Calculated properties

monoclinic RuNiLiO4 [P2/m] | r2SCAN+U | ρ_calc 5.12 g cm⁻³ | decomposition energy (negative if stable) 54 meV atom⁻¹
orthorhombic InEu2N [Cmcm] | r2SCAN | ρ_calc 7.79 g cm⁻³ | decomposition energy (negative if stable) -23 meV atom⁻¹ | cohesive energy 3.81 eV atom⁻¹ | density of states at the Fermi level 1.16 per eV per atom
KCuSe [Cmcm] | r2SCAN+rVV10 | ρ_calc 3.77 g cm⁻³ | cohesive energy 3.32 eV atom⁻¹
tetragonal SbCl4F [I-4] | r2SCAN+D4 | ρ_calc 2.88 g cm⁻³ | decomposition energy (negative if stable) -1 meV atom⁻¹
MgSi4B2 [Cmcm] | PBE | ρ_calc 2.61 g cm⁻³ | decomposition energy (negative if stable) 138 meV atom⁻¹ | cohesive energy 4.54 eV atom⁻¹ | density of states at the Fermi level 0.10 per eV per atom
orthorhombic SrTl2Te4 [Cccm] | r2SCAN | ρ_calc 6.40 g cm⁻³ | decomposition energy (negative if stable) 82 meV atom⁻¹ | cohesive energy 2.82 eV atom⁻¹
tetragonal WMnLiF6 [P-421m] | r2SCAN+U | ρ_calc 5.28 g cm⁻³ | decomposition energy (negative if stable) 53 meV atom⁻¹
tetragonal BiCaO2Br [I4mm] | optB86b-vdW | ρ_calc 6.15 g cm⁻³ | decomposition energy (negative if stable) -39 meV atom⁻¹